formula & space group & system & theory & remark & result \\
\hline
brookite TiO2 with 4 Al for Ti and 2 O vacancies in 8 formula units & - & lowest arrangement found, stress-free, space group Pc & r2SCAN+rVV10 & not checked against measurements; the brookite cell is partly reconstructed; the brookite cell's phonons weren't tested & ⟨Ti–X⟩ bond length 1.889 angstrom; ECN of Ti 4.6; ⟨Al–X⟩ bond length 1.824 angstrom; ECN of Al 4.8 \\
CH$_{4}$ adsorbed on the hydroxylated monoclinic HfO$_{2}$ (001) surface (7.6 bridging OH/nm²) & - & molecular adsorption, coverage 0.95 nm⁻² & ωB97M-V//r2SCAN+rVV10 & not checked against measurements & E$_{ads}$ (negative for stable adsorption) -0.24 eV \\
Ru(0001) with 4.0 F per nm² on its terrace & - & etch step *RuF4 + *F → RuF5(g) (the Ru is an adatom, and takes F from the terrace), 1.01 nm² cell & transition-state theory on r2SCAN+rVV10 & not checked against measurements; its electronic state is in doubt; the products lie above the transition state & log10 k$_{forward}$ (s⁻¹) from the initial state, 25 °C 1.1; log10 k$_{forward}$ (s⁻¹) from the initial state, 250 °C 6.1; log10 k$_{forward}$ (s⁻¹) from the initial state, 600 °C 8.7 \\
one Li atom on free-standing monolayer 1H-MoS2 with a 21.8° tilt boundary of pentagons and heptagons, with Mo-Mo bonds & - & at the transition state for passing through & r2SCAN+rVV10 & - & normal distance to the central plane of the 2D layer 0.00 angstrom; Q$_{B}$(Li) 0.80 e; Hirshfeld spin population of Li, N↑ − N↓ 0.02 μ_B; total spin moment of the cell 1 μ_B; shortest Li-S distance 2.23 angstrom; shortest Li-Mo distance 2.33 angstrom \\
C$_{2}$H$_{5}$* → C$_{2}$H$_{4}$* + H* on W(110) & - & - & r2SCAN+rVV10//rev-vdW-DF2 & the same calculation in rev-vdW-DF2 missed its lab check & forward barrier E$_{a}$,fwd, referenced to the adsorbed reactant 0.26 eV \\
theta-Al$_{2}$O$_{3}$ & - & interstitial As ($\mathrm{As_{i}}$) diffusion, path: the lowest for long-range travel along one line, charge -1 & HSE06 hybrid DFT & a rival form or path lies close; not checked against measurements & lowest principal value of the elastic dipole difference, saddle point minus orientation-averaged ground state (positive = expansive) -16.2 eV; intermediate principal value of the saddle-point elastic dipole tensor relative to the orientation-averaged ground state (positive = expansive) -7.7 eV; largest principal value of the saddle-point elastic dipole tensor relative to the orientationally averaged ground-state dipole tensor (positive for lattice expansion) 8.9 eV \\
N on O's site in amorphous In-Ga oxide (In:Ga = 3:1) & - & charge -1, as a nitride ion, with N bonded to Ga at 1.92 Å, In at 2.12 Å, In at 2.14 Å, In at 2.21 Å & r2SCAN meta-GGA & a learned potential made the glass & highest harmonic wavenumber of the defect with the host atoms frozen 664 cm^-1; Bader charge of that N -1.57 e \\
gas-phase dissociative ionization e⁻ + SiCl2(SMe) → SiCl2 + SMe⁺ + 2 e⁻ & - & - & B2GP-PLYP-D3(BJ)//ωB97X-D3(BJ) & not checked against measurements & thermochemical onset at 0 K 11.09 eV \\
bare (111) face of copper & - & reaction HfCp(NMe2)3 → C11H22HfN3* + H* (by C-H scission; HfCp(NMe2)3 = (cyclopentadienyl)tris(dimethylamido)hafnium) at a full inhibitor layer of 2,2,6,6-tetramethyl-3,5-heptanedione (enol) (bound by Hthd → C11H19O2* + ½ H2; 1.3 per nm²), in-plane cell area 1.48 nm² & rev-vdW-DF2//r2SCAN+rVV10 & not checked against measurements; a product has no bond to the surface, and might desorb; the inhibitors move aside, over an unknown barrier & ΔE$_{rxn}$ (separated reactants → adsorbed products) 0.26 eV \\
Cu3Pd & Pm-3m & slip by 1/2[1-10] on (111), between atomic planes 2.12 Å apart & r2SCAN meta-GGA & - & slip vector magnitude 2.597 angstrom \\
amorphous In-Ga-Zn oxide (In:Ga:Zn = 10:1:1) & - & In atom (bonded to 5 O; 3.83 Å from the defect) at an O vacancy holding two H (charge 0; as two H on metals; the missing O was bonded to 3 In; nearest metals In at 1.7 Å, In at 2.3 Å, In at 2.3 Å, In at 3.1 Å and In at 3.6 Å) & r2SCAN meta-GGA & not checked against measurements; a learned potential made the glass; with the core hole its sign may differ & initial-state chemical shift of the In 1s binding energy from its mean in the defect-free film 0.46 eV; initial-state indium 1s core-electron binding energy minus that of the same atom without the defect 0.03 eV \\
rutile cell of 8 TiO$_{2}$ formula units in which 1 Sc and 1 P occupy Ti sites & - & energetically most favorable arrangement found, stress-free monoclinic cell (Cm) & r2SCAN+rVV10 & not checked against measurements & VBM O fraction 0.97; Ti contribution to the conduction band minimum 0.88; O contribution to the conduction band minimum 0.09 \\
gaseous SiCl2(NMe2)2 & - & - & PBE0-D3(BJ) & - & Si-Cl bond length (central atom to ligand) 2.062 angstrom; Si-N bond length (central atom to ligand) 1.693 angstrom; IAO atomic charge at the Si center 1.32 e; central-atom Si charge from Bader charge analysis 3.06 e \\
monoclinic InGaZnO$_{4}$ & P2/m & F interstitial, ordered cation arrangement, most stable geometry at each charge q & HSE06 hybrid DFT & the same atoms are lower as another defect; not checked against measurements & (0/+1) thermodynamic transition level above the valence band edge 0.45 eV; d(E$_{T}$ − E$_{V}$)/dp, +1/0 level -17 meV/GPa; shift per unit pressure of the (+1/0) trap depth measured from the conduction band edge, E$_{C}$ − E$_{T}$ 40 meV/GPa \\
gaseous CF3CH2CHF2⁻ & - & doublet, rearranged, anion of: 1,1,1,3,3-pentafluoropropane & ωB97X-D3(BJ) & the ion is at best metastable & lowest F Hirshfeld atomic charge -0.36 e; highest net charge on an individual fluorine atom from Hirshfeld population analysis -0.12 e; lowest Hirshfeld atomic spin density among the F atoms 0.00; maximum Hirshfeld net spin (α − β) at any one fluorine centre 0.08 \\
wurtzite ZnO doped with 33.3% Mg on the cation sites & - & (0001) thin film, in-plane biaxial strain +1%, one Zn$_{32}$Mg$_{16}$O$_{48}$ quasirandom supercell, homogeneous ferroelectric switching along the path through the planar h-BN-like configuration & r2SCAN meta-GGA & the same calculation in r2SCAN+rVV10 missed its lab check; real films switch at far lower fields & ideal coercive field from the steepest point of the switching energy profile, forward 19.3 MV/cm; intrinsic E$_{c}$ from the steepest slope of the path (backward) 19.2 MV/cm \\
beta-Si$_{3}$N$_{4}$ & P6$_{3}$/m & substitutional As on the N site, -3 charge state, spin-1/2, at the N site with 3 Si neighbors at an average distance of 1.74 Å, near-C1 symmetry & DD-PBE0 on HSE06 geometries & this charge is never the stable one & total spin-up minus spin-down population of the As atoms 0.24 electrons; total spin-up minus spin-down population of the N atoms 0.26 electrons; total spin-up minus spin-down population of the Si atoms 0.49 electrons \\
Ge-substituted Pca2₁ ZrO$_{2}$, 6.25% of cation sites & - & 0% biaxially strained (001) film, disorder represented by a single Zr$_{30}$Ge$_{2}$O$_{64}$ SQS, concerted polarization flip, polar and spacer layers exchanging roles & r2SCAN+rVV10 & this method missed its lab check; real films switch at far lower fields & ideal coercive field from the steepest point of the switching energy profile, forward 5.3 MV/cm; intrinsic E$_{c}$ from the steepest slope of the path (backward) 5.4 MV/cm \\
Hf$_{0.5}$Zr$_{0.5}$O$_{2}$:Ca (Pca2₁, 3.12% cation-site substitution, 1.56% of O sites vacant for charge balance) & - & (001) film, 0% biaxial strain, Zr$_{16}$Hf$_{15}$CaO$_{63}$ SQS cell, single domain, axis 1 = long axis, axis 3 ∥ P (fluorite reference) & r2SCAN meta-GGA & not checked against measurements & stiffness matrix element C44 86 GPa; stiffness matrix element C55 80 GPa; stiffness matrix element C66 116 GPa \\
the reaction SiH4* + F* → SiH3* + HF* on Si-terminated C54-TiSi2(111) & - & - & harmonic transition-state theory on rev-vdW-DF2 & this method missed its lab check on barriers; the barrier may be far too high, as the path may not begin at the reactant's lowest pose & log10(k$_{rev}$/s⁻¹) at 300 °C, per site at unit coverages 6.5 \\
WC & P-6m2 & interstitial Mn & r2SCAN meta-GGA & - & net Bader charge of manganese 0.07 e; Mn site moment, m(Mn) 0.0 μ_B; relaxation volume 14.3 Å3; minimum Mn-C distance 1.86 angstrom; minimum Mn-W distance 2.32 angstrom \\
amorphous InGaZnO_x (In/Ga/Zn molar ratio 1/3/6) & - & Zn atom (bonded to 4 O; 3.69 Å from the defect) at an O vacancy (charge +2; the missing O was bonded to 1 In, 2 Ga and 1 Zn; nearest metals Zn at 2.3 Å, In at 2.6 Å, Ga at 2.8 Å, Ga at 2.9 Å and Ga at 3.1 Å) & LAK on r2SCAN geometries & such values missed their lab check; a learned potential made the glass & ⁶⁷Zn C_Q 12.3 MHz \\
neutral loss of CO on electron ionization of gaseous Ir(CO)(NO) (products: Ir(NO)⁺ + CO + 2 e⁻) & - & - & CCSD(T)//ωB97X-D3(BJ) & not checked against measurements; some of this molecule's thresholds have a large triples correction; includes a large, rough spin-orbit shift; spin-contaminated & thermochemical onset at 0 K 10.74 eV \\
amorphous SiO2 with 4.1 OH per nm² & - & reaction Ru(PhEt)(Et-chd) → Ru(PhEt)* + Et-chd (Ru(PhEt)(Et-chd) = (1-ethyl-1,4-cyclohexadiene)(ethylbenzene)ruthenium) at a full inhibitor layer of trimethoxy(propyl)silane (bound by Si(nPr)(OMe)3 + H* → SiC5H13O2* + CH4O; 2.8 per nm²), 1.45 nm² cell & HSE06-D3(BJ)//r2SCAN+rVV10 & not checked against measurements; crowded by its periodic images; from a constrained structure, not a true saddle; one patch of a glass that a learned potential made; the slab has a lower form & transition-state energy relative to the adsorbed state 6.18 eV \\